compound, system, method, remark, alloy formation energy referenced to the corresponding Pb2SSe and Pb2STe sheets [meV/atom]
Pb8S4TeSe3, sheet, SevenNet-l3i5 (machine-learned potential), -, -0.945
Pb8S4Te3Se, sheet, DFT-LDA, doubtful: it includes the strain energy of another functional's geometry, 0.449